Al3PN2 (Cmc21) by rSCAN (remark: doubtful: it includes the strain energy of another functional's geometry) -> energy of formation -1.2 eV/atom
Li4PH (No. 88), (001) facet, 6.0 Å film by HSE06@PBE -> ionization energy 3.8 eV
ScGeSbTe4 (No. 160) by DFT-LDA (remark: doubtful) -> density of states within about 0.4 eV of the Fermi level 0.145 states/eV per atom
Hf3SnSe8 (P-3m1), sheet, 1 layer by PBE+D3(BJ) -> work function 5.7 eV
TlPF6 (No. 166) by DFT (PBEsol) -> lattice constant a 5.385 Å, lattice constant c 14.59 Å
Sn3Ge3H2, sheet, with Cl for the outermost H by DFT (PBEsol) -> work function 5.9 eV
Ni (No. 139), substitutional Zn dopant, under +1.5% of biaxial strain in the (001) plane, 12.5% Zn by DFT (PBE) -> lattice constant a 2.525 Å, lattice constant c 3.510 Å, mean distance from the doped site to its 12 nearest neighbours 2.511 Å, change in volume per atom 1.647 %
BN (No. 187), C at the N position (site 1 of 2), 12.5% C by DFT-LDA -> net spin moment of the cell 0.919 μB, largest spin moment on one atom 0.358 μB
TiCoSi (P-62m), (10-10) surface, 20.6 Å film by DFT (PBEsol) -> mean distance to the nearest neighbour 2.386 Å, distance between the film's outermost nuclei 19.55 Å, shortest distance between two atoms 2.270 Å
HfTiSe4 (P-3m1), neutral Hf vacancy, 24-atom cell, from the pure elements by PBE+D3(BJ) -> defect formation energy 6.7 eV
HfSnSSe3 (No. 156), As at the Se position (site 1 of 3), 1 in 12 by PBE+D3(BJ) (remark: doubtful) -> net spin moment of the cell 0.197 μB, largest spin moment on one atom 0.027 μB
SbAsI6 (No. 146), ultrathin sheet, 2 layers by DFT-LDA (remark: doubtful) -> electron affinity 4.0 eV
Y2AsPO8 (I-4m2) by DFT (PBE) -> mean electronic relative permittivity 3.429, long-wavelength refractive index (mean over directions) 1.852, birefringence (extraordinary less ordinary index) 0.129
cubic AlN (No. 216) by PBE0@PBE -> calculated band gap 5.2 eV; vs experiment: band gap 5.34 eV (zincblende)
Zr-Ga-Bi compound Zr2GaBi (No. 38) by PET-OMAD-S (machine-learned potential) (remark: without LO-TO splitting) -> top optical phonon 210 cm-1
ordered Sn0.25Si0.75 (No. 12), (100) facet, 6.6 Å film, hydrogen-capped by rev-vdW-DF2 -> electron affinity 3.7 eV
titanium nitride (TiN) by SevenNet-0 (machine-learned potential) -> highest zone-centre vibration of the computed cell 491.7 cm⁻¹
ordered AlP0.5As0.5 (No. 160), neutral antisite P on the Al sublattice (next to 3 As and 1 P), 64-atom cell, from the pure elements by DFT (PBE) -> defect formation energy 2.7 eV
Ge5SiN8 (I-4), neutral N interstitial, 28-atom cell by DFT (PBE) -> net spin moment of the cell 1 μB, largest spin moment on one atom 0.181 μB
Ga3Sn, (010) film, about 8 Å thick (on the ordered crystal's own axes), with Ge for the outermost Sn by DFT (PBEsol) (remark: doubtful) -> density of states within about 0.2 eV of the Fermi level 0.259 states/eV per atom
copper silicide (Cu3Si) (No. 139), (100) facet, 7.2 Å film by DFT (PBE) -> density of states within about 0.2 eV of the Fermi level 0.253 states/eV per atom
delafossite CuInO2 (R-3m), (11-20) surface, 5.0 Å film by DFT (PBE) -> electron affinity 4.3 eV
ordered SiSe1.5S0.5 (No. 8) by PBE+D3(BJ) -> energy of formation -0.5 eV/atom
magnesium hafnium oxide (MgHf2O5) (No. 63) by SevenNet-l3i5 (machine-learned potential) -> volume 13 Å³/atom